SrCa6Ni2 intermetallic [Immm] / DFT-r2SCAN / density of states at the Fermi energy 0.78 per eV per atom
MgHf2Zn6 intermetallic [P6/mmm] / DFT-r2SCAN / G-modulus 65.7 GPa / elastic modulus (E) 162 GPa / Poisson's ratio ν 0.23 / density 8.64 g/cc / bulk modulus B 101 GPa / elastic anisotropy (universal index) 0.10
CaGeS2 [P21/m] / r²SCAN+rVV10 shifted to the HSE06 gap / refractive index n (λ → ∞) 3.03 / clamped-ion dielectric permittivity ε(∞) 9.19 / 589 nm refractive index 3.30 / birefringence Δn at long wavelengths 0.424 / birefringence Δn at 589 nm 0.752 / direct absorption edge (α = 1 μm⁻¹) 1.50 eV
C9H15BN8 [P-1] / r²SCAN+rVV10 / CBM effective mass 7.20 m₀
C3H10N2O5 [Pna21] / r²SCAN+rVV10 / effective mass of holes in the c direction 9.4 m₀ / effective hole mass parallel to a 18 m₀
PaO(OH)Se [P21/m] / r²SCAN shifted to the HSE06 gap / refractive index n (λ → ∞) 3.11 / clamped-ion dielectric permittivity ε(∞) 9.68 / 589 nm refractive index 3.36 / birefringence Δn at long wavelengths 0.085 / birefringence Δn at 589 nm 0.477 / direct absorption edge (α = 1 μm⁻¹) 1.34 eV
calcium copper scandium telluride CaCuScTe3 [Pnma] / r²SCAN+rVV10 / V_zz(Ca) -0.85 ×10²¹ V/m² / EFG asymmetry parameter η at the Ca site 0.05 / magnitude of C_Q(Ca) 0.842 MHz / maximum calcium nuclear quadrupole resonance (NQR) frequency 0.180 MHz / V_zz(Cu) -0.69 ×10²¹ V/m² / EFG asymmetry parameter η at the Cu site 0.40
thulium molybdenum oxide TmMoO4 [C2/c] / r²SCAN+U shifted to the HSE06 gap / refractive index n (λ → ∞) 2.28 / clamped-ion dielectric permittivity ε(∞) 5.18 / 589 nm refractive index 2.38 / birefringence Δn at long wavelengths 0.154 / birefringence Δn at 589 nm 0.168 / direct absorption edge (α = 1 μm⁻¹) 2.23 eV
MgIr2Ga [P4/mmm] / DFT-r2SCAN / formation energy -0.51 eV atom⁻¹
rubidium molybdenum arsenide Rb2Mo3As3 [P-6m2] / r²SCAN+rVV10 / minimum molybdenum–arsenic bond distance d_min 2.62 angstrom / minimum rubidium–arsenic bond distance d_min 3.39 angstrom
Sr3Fe2RhO9 [P-3m1] / r²SCAN+U / m_e* (DOS) 3.8 m₀ / effective DOS N_c (T = 300 K) 1.8e+20 cm^-3 / energy distance to the next-lowest conduction band with the same spin orientation 0.11 eV / m_h* 1.6 m₀ / m_h* (DOS) 4.1 m₀ / VB effective density of states at 300 K 2.1e+20 cm^-3
PbSc2Se4 [Pnma] / r²SCAN+rVV10 shifted to the HSE06 gap / refractive index n_a at 589 nm 3.41 / refractive index n_b at 589 nm 3.44 / index of refraction along c at a wavelength of 589 nm 3.49